compound; system; theory; remark; A_iso(C-13) at the site of maximum spin density, q = -1 [MHz]
interstitial C near the interface of SiO2 with the polar 4H-SiC faces, (0001) and (000-1); 2.4 Å into the 4H-SiC from interface 2, the C face, (000-1), of 4H-SiC against SiO2, bonded to 2 C at charge +2, bonded to 2 C + 2 Si at charge -2; HSE06; "one site in one model; this method missed its lab check"; 73.6